perovskite BaZrO3 with 2 substitutional Sc_Zr and 1 V_O in 8 formula units, lowest arrangement found, stress-free, space group Amm2, pseudocubic axes a ≤ b ≤ c by LDA (remark: not checked against measurements; functionals disagree on whether it's polar; the cell is polar, so this may be a frozen ferroelectric's response; includes local shifts around the defects) -> ionic polarisation using formal charges 1.0 μC cm⁻²
rutile TiO2 with 1 Sc for Ti and 1 Sb for Ti in 16 formula units, lowest arrangement found, stress-free, space group Fmmm, the ideal rutile cell's axes a ≤ b by LDA (remark: not checked against measurements; functionals disagree on whether it's polar; undoped rutile TiO2 comes out much too soft; includes local shifts around the defects) -> ionic polarisation using formal charges 0.0 μC cm⁻²
(In, P) co-doped anatase TiO2 (1 In_Ti + 1 P_Ti in 16 f.u.), lowest arrangement found, stress-free, space group Pm, the ideal anatase cell's axes a ≤ b by LDA (remark: not checked against measurements; the cell is polar, so this may be a frozen ferroelectric's response; includes local shifts around the defects) -> ionic polarisation using formal charges 8.5 μC cm⁻²
Sr-deficient perovskite SrZrO3 with 1 Sr-site vacancy and 2 Sr-site Y per 8 f.u., lowest arrangement found, stress-free, space group Pm, pseudocubic axes a ≤ b ≤ c by PBEsol (remark: not checked against measurements; the cell is polar, so this may be a frozen ferroelectric's response; includes local shifts around the defects) -> ionic polarisation using formal charges 13.4 μC cm⁻²
perovskite CaTiO3 with 1 La for Ca and 1 Na for Ca in 8 formula units, lowest arrangement found, stress-free, space group Pm, pseudocubic axes a ≤ b ≤ c by LDA (remark: not checked against measurements; the perovskite cell's tilts and polarity may come from its cation order; the cell is polar, so this may be a frozen ferroelectric's response; includes local shifts around the defects) -> ionic polarisation using formal charges 8.6 μC cm⁻²